DFT results

crystal & theory & remark & bond cleavage energy at 0 K [eV] \\
\hline
the gas-phase dissociation BH → B + H & B2GP-PLYP-D3(BJ)//ωB97X-D3(BJ) & not checked against measurements & 3.40 \\
F atom loss from gaseous CFCl to form CCl & PBE0-D3(BJ)//ωB97X-D3(BJ) & not checked against measurements & 4.89 \\